compound, space group, functional, bulk modulus [GPa]
monoclinic C₇H₄AgNO₂S₂, "P2₁/c, no. 14", r²SCAN+rVV10, 18
tetragonal Sn₃ZnLa₁₂, "P4/mmm, no. 123", r2SCAN, 41
cubic FeCo₅S₈, "F4̄3m, no. 216", r2SCAN, 106
tetragonal Ta₅Ba₃O₁₅, "P4/mbm, no. 127", r2SCAN, 188
α-diplutonium trioxide, -, r2SCAN, 125
Mg3Ag4Al4, Immm, r2SCAN, 75
hexagonal CoZr₆Ge₂, "P6̄2m, no. 189", r2SCAN, 123
C12H10Cl2Cu2N2, P21/c, r²SCAN+rVV10, 19
B2 ScPt, Pm-3m, r2SCAN, 151
tetragonal Co₅Mn, "P4/mmm, no. 123", r2SCAN, 186
orthorhombic Al₂La₃Si₂, "Immm, no. 71", r2SCAN, 68
monoclinic ZnCu₆Ti, "C2/m, no. 12", r2SCAN, 153
Nb5Pt3O, P63/mcm, r2SCAN, 247
trigonal Ta₂BaSe₆, "P3̄1m, no. 162", r²SCAN+rVV10, 39
CuRhF6, R-3, r2SCAN, 55
monoclinic RuW₂Ta₈, "C2/m, no. 12", r2SCAN, 233
monoclinic (VO)₂(SeO₃)₂·5H₂O, "C2/c, no. 15", r²SCAN+U+rVV10, 38
SmMn6Sn6, P6/mmm, r2SCAN, 62
Cu3MgFe4O12, Im-3, r²SCAN+U, 202
orthorhombic strontium thioaluminate, "Fddd, no. 70", r2SCAN, 44
RhRuS4, P21/c, r2SCAN, 154
NaLaFeWO6, P21, r²SCAN+U, 131
monoclinic RbC₆HO₄Cl₂·2H₂O, "P2₁/c, no. 14", r²SCAN+rVV10, 22
rhombohedral Cs₂B₁₂Br₁₂, "R3̄, no. 148", r²SCAN+rVV10, 10